{"formula": "GaAl5P6", "sg": "P31m", "case": "Si substituting for P (site 2 of 3), 1 in 18", "xc": "DFT (LDA)", "remark": "doubtful: it includes the strain energy of another functional's geometry", "substitutional energy [eV]": 2.7}
{"formula": "Sc4As2SeS", "sg": "P2/m", "case": "Cl substituting for S, 1 in 4", "xc": "DFT (r2SCAN)", "substitutional energy [eV]": 1.3}
{"formula": "InNTi2", "sg": "No. 194", "case": "Pt_Ti defect, 1 in every 16 substituted", "xc": "SevenNet-0 (machine-learned potential)", "substitutional energy [eV]": 2.9}
{"formula": "CMoTi", "sg": "No. 160", "case": "N_C defect (site 2 of 2), 1 in every 8 substituted", "xc": "WC", "remark": "doubtful: it includes the strain energy of another functional's geometry", "substitutional energy [eV]": -1.8}
{"formula": "Cu2ZnSnO4", "sg": "Pmm2", "case": "Mg substituting for Cu (site 1 of 2), 1 in 8", "xc": "r²SCAN+D3(BJ)", "substitutional energy [eV]": -4.3}
{"formula": "magnesium acetylide", "sg": "No. 136", "case": "In_Mg defect, 1 in every 16 substituted", "xc": "MACE-MPA-0 (machine-learned potential)", "remark": "doubtful: the cell's symmetry or starting geometry may have kept it from a lower structure", "substitutional energy [eV]": 2.3}
{"formula": "Ga5Pd", "sg": "No. 140", "case": "Au_Pd defect, 1 in every 4 substituted", "xc": "DFT (r2SCAN)", "substitutional energy [eV]": 1.3}
{"formula": "zero-dimensional perovskite tetracesium lead hexabromide", "case": "In_Pb defect, 1 in every 4 substituted", "xc": "r²SCAN+rVV10", "substitutional energy [eV]": 0.9}
{"formula": "B20 nickel monosilicide", "case": "Ti_Si defect, 1 in every 16 substituted", "xc": "DFT (r2SCAN)", "substitutional energy [eV]": -0.9}
{"formula": "L12 NbRu3", "case": "Re_Nb defect, 1 in every 8 substituted", "xc": "r²SCAN+rVV10", "remark": "doubtful", "substitutional energy [eV]": 0.6}
{"formula": "GeSi3VW", "sg": "No. 38", "case": "Mo_W defect, 1 in every 6 substituted", "xc": "DFT-PBEsol", "substitutional energy [eV]": -0.4}
{"formula": "Ga4La2ScZn3", "sg": "No. 21", "case": "Sn_Zn defect (4-fold site), 1 in every 9 substituted", "xc": "PET-OMAD-S (machine-learned potential)", "substitutional energy [eV]": -0.5}
{"formula": "CuInSiO4", "sg": "Imma", "case": "Ga substituting for Si, 1 in 6", "xc": "SCAN+rVV10", "remark": "doubtful: it includes the strain energy of another functional's geometry", "substitutional energy [eV]": 2.6}
{"formula": "CuIr2Ta", "sg": "No. 123", "case": "Hf_Ta defect, 1 in every 8 substituted", "xc": "DFT-PBEsol", "substitutional energy [eV]": -1.1}
{"formula": "D03 Fe3Ga", "sg": "No. 225", "case": "Pd_Fe defect (next to 8 Fe), 1 in every 24 substituted", "xc": "MACE-MPA-0 (machine-learned potential)", "substitutional energy [eV]": 0.6}
{"formula": "TiPt2SSe5", "sg": "P3m1", "case": "I substituting for S, 1 in 4", "xc": "HSE06+D3(BJ)", "substitutional energy [eV]": 0.8}